First-principles data

r2SCAN meta-GGA predicts that PdAuAgIn [F-43m] has an energy of formation of -0.25 eV/atom.

SCAN gives strontium indium oxide (SrIn2O4) [Ama2] (remark: doubtful: it includes the strain energy of another functional's geometry) an energy of formation of -2.04 eV/atom.

PET-OMat-S (machine-learned potential) gives Au3In4Sn [P4mm] an energy of formation of -0.10 eV/atom.

DFT (PBEsol) predicts that germanium(IV) oxide (GeO2) [C2/m] has an energy of formation of -1.61 eV/atom. When GeO2 (phase not stated) is measured, the formation enthalpy is -580 kJ/mol (298 K).

SevenNet-0 (machine-learned potential) gives ZrPt2Ga [P42/mmc] an energy of formation of -0.83 eV/atom.

HSE06 hybrid DFT gives CsAlTe2 [Ama2] an energy of formation of -0.97 eV/atom.

RPA@r2SCAN gives Pb2IrO4 [I4/mmm] an energy of formation of -0.88 eV/atom.

SG4 predicts that Y6CP2S3 [C2/m] has an energy of formation of -1.73 eV/atom.